DFT results

* Y3Sb2Se(11-20) slab [P-3m1], 4.2 Å film: r²SCAN avg. NN distance r_NN 2.848 angstrom, vertical distance between the film's topmost and bottommost nuclei 2.799 angstrom, minimum atomic pair distance r_min 2.749 angstrom
* NiVO4(001) slab [C2/m], 12.0 Å film: PBEsol avg. NN distance r_NN 1.767 angstrom, vertical distance between the film's topmost and bottommost nuclei 10.44 angstrom, minimum atomic pair distance r_min 1.628 angstrom
* BeCu2Br4 [I-42m], (100) surface, 14.0 Å film: HSE06 avg. NN distance r_NN 2.255 angstrom, vertical distance between the film's topmost and bottommost nuclei 14.27 angstrom, minimum atomic pair distance r_min 2.136 angstrom
* BaFe2Se4(101) slab [I4/m], 8.6 Å film: r²SCAN (remark: not the ground state; doubtful) avg. NN distance r_NN 2.373 angstrom, vertical distance between the film's topmost and bottommost nuclei 8.335 angstrom, minimum atomic pair distance r_min 2.188 angstrom
* SrGa5(10-10) slab [P6/mmm], 11.8 Å film: r²SCAN avg. NN distance r_NN 2.730 angstrom, vertical distance between the film's topmost and bottommost nuclei 10.28 angstrom, minimum atomic pair distance r_min 2.583 angstrom
* SrRh2As2(100) slab [P2_1/c], 8.4 Å film: r²SCAN avg. NN distance r_NN 2.551 angstrom, vertical distance between the film's topmost and bottommost nuclei 6.660 angstrom, minimum atomic pair distance r_min 2.349 angstrom
* ScAuSi(11-20) slab [P-6m2], 6.3 Å film: r²SCAN avg. NN distance r_NN 2.593 angstrom, vertical distance between the film's topmost and bottommost nuclei 4.530 angstrom, minimum atomic pair distance r_min 2.479 angstrom
* Mg2Ag3In(010) slab [Cmmm], 6.9 Å film: r²SCAN avg. NN distance r_NN 2.844 angstrom, vertical distance between the film's topmost and bottommost nuclei 4.849 angstrom, minimum atomic pair distance r_min 2.794 angstrom
* Mg2Zn2S3Te(010) slab [Cm], 6.0 Å film: HSE06 avg. NN distance r_NN 2.369 angstrom, vertical distance between the film's topmost and bottommost nuclei 4.835 angstrom, minimum atomic pair distance r_min 2.269 angstrom
* RbNaTlBi, (11-20) surface slab, about 11 Å thick (on the ordered crystal's own axes), with In for the outermost Na: PBEsol avg. NN distance r_NN 3.230 angstrom, thickness t measured between outermost atomic centres 8.627 angstrom, nearest-neighbor distance between a substituted site and the rest of the film 2.896 angstrom
* LaAuO(101) slab [P4/nmm], 10.6 Å film: HSE06 avg. NN distance r_NN 2.519 angstrom, vertical distance between the film's topmost and bottommost nuclei 8.959 angstrom, minimum atomic pair distance r_min 2.300 angstrom
* Sc5SiSe4, (100) surface slab, about 9 Å thick ({310} on the underlying cubic axes), with S for the outermost Se: PBEsol avg. NN distance r_NN 2.577 angstrom, thickness t measured between outermost atomic centres 7.630 angstrom, nearest-neighbor distance between a substituted site and the rest of the film 2.598 angstrom